Computed values

Ag3PdSc10 (space group P63/mmc) was studied in r2SCAN, where its field gradient Vzz (Pd) equals 22.0 ×10²¹ V/m², its field gradient's asymmetry (Pd) equals 0.00, its quadrupole coupling size (Pd) equals 352 MHz, its highest NQR line (Pd) equals 105 MHz, its field gradient Vzz (Ag) equals -7.07 ×10²¹ V/m² and its field gradient's asymmetry (Ag) equals 0.71.
Within r2SCAN, GeOPtSc4 (space group Cmcm) is found to have a field gradient Vzz (Ge) of -4.19 ×10²¹ V/m², a field gradient's asymmetry (Ge) of 0.17, a quadrupole coupling size (Ge) of 19.9 MHz, a highest NQR line (Ge) of 3.30 MHz, a field gradient Vzz (O) of 2.78 ×10²¹ V/m² and a field gradient's asymmetry (O) of 0.07.
Within r2SCAN, Ni8Y3Zr (space group R3m) is found to have a field gradient Vzz (Zr) of 0.14 ×10²¹ V/m², a field gradient's asymmetry (Zr) of 0.00, a quadrupole coupling size (Zr) of 0.576 MHz and a highest NQR line (Zr) of 0.173 MHz.
Within r2SCAN, Nb3RuPt2 (space group Pmma) is found to have a field gradient Vzz (Ru) of -6.50 ×10²¹ V/m², a field gradient's asymmetry (Ru) of 0.25, a quadrupole coupling size (Ru) of 72.3 MHz and a highest NQR line (Ru) of 21.4 MHz.
Within r2SCAN, Ba2IrPtSr6 (space group Fm-3m) is found to have a field gradient Vzz (Pt) of 0.00 ×10²¹ V/m².
Within r2SCAN, Ba3N3Ru (space group Cmcm) is found to have a field gradient Vzz (Ru) of -4.11 ×10²¹ V/m², a field gradient's asymmetry (Ru) of 0.40, a quadrupole coupling size (Ru) of 45.7 MHz and a highest NQR line (Ru) of 13.3 MHz.
Within r2SCAN, CoZn2Zr (space group Cmcm) is found to have a field gradient Vzz (Zr) of 6.20 ×10²¹ V/m², a field gradient's asymmetry (Zr) of 0.41, a quadrupole coupling size (Zr) of 26.4 MHz, a highest NQR line (Zr) of 7.67 MHz, a field gradient Vzz (Co) of -3.74 ×10²¹ V/m² and a field gradient's asymmetry (Co) of 0.27.
MgPt6Al8 (space group R-3) was studied in r2SCAN, where its field gradient Vzz (Mg) equals 2.76 ×10²¹ V/m², its field gradient's asymmetry (Mg) equals 0.00, its quadrupole coupling size (Mg) equals 13.3 MHz and its highest NQR line (Mg) equals 3.99 MHz.